Crystal & Symmetry & Case & Functional & Remark & Result \\
\hline
Ti$_3$Ga(100) surface & #59 & 9.2 Å thick & TM & doubtful: it includes the strain energy of another functional's geometry & γ$_{surf}$ 2.28 J m-2 \\
TiIrPt(11$\bar{2}$0) surface & #194 & 8.7 Å thick & r2SCAN+D3(BJ)-ATM+SOC & - & WF 4.97 eV \\
Nb$_3$S$_4$ & #176 & point defect $\mathrm{Br_{S}}$ (6-fold site), 12.5% Br doping & r2SCAN & - & lattice parameter along the a axis 9.882 Å; lattice constant c 3.387 Å; average of the 6 shortest interatomic distances from the doping site 2.795 Å; change in cell volume per atom 4.998 % \\
Sr$_3$MgIn$_2$(110) surface & #123 & 11.5 Å thick & r2SCAN+SOC & doubtful: it includes the strain energy of another functional's geometry & γ$_{surf}$ 0.55 J m-2 \\